## ordered Hf₀.₅Zr₀.₅O₂ (Pc, No. 7), Ga substitutional on Hf complexed with a Sc substitutional on Hf (GaHf–ScHf), polar orthorhombic phase, Hf and Zr in alternate (001) planes, charge -1, spin 1/2, about C1 symmetry, nucleus: Sc with 7 O at 2.05 to 2.41 Å, part of the defect, 2.41 Å from the atom with the most spin
r2SCAN on HSE06 geometries results
remark: transition-metal guests' couplings missed their lab check; this charge is never the stable one
⁴⁵Sc isotropic hfc constant: -9.70 MHz
axial anisotropic part b of the scandium-45 hyperfine tensor (A∥ = a + 2b): 0.72 MHz